Calculated properties

At the DFT-PBEsol level, PrNi<sub>2</sub>Si<sub>3</sub> (praseodymium nickel silicide) (space group P6/mmm) shows a lattice parameter a of 5.104 angstrom, a unit-cell edge length c of 3.771 angstrom, a theoretical density of 6.684 g/cc and a mean nearest-neighbour (NN) spacing of 2.485 angstrom.
At the DFT-PBE level, Mn3Ni6InGa2 (space group P-3m1) (+2.4% biaxial strain in the (0001) plane) shows a lattice parameter a of 4.254 angstrom, a unit-cell edge length c of 10.12 angstrom, a theoretical density of 8.075 g/cc, a mean nearest-neighbour (NN) spacing of 2.470 angstrom, a d<sub>min</sub>(Mn–first shell) of 2.439 angstrom and a maximum first-shell Mn–neighbour separation r<sub>max</sub> of 3.002 angstrom.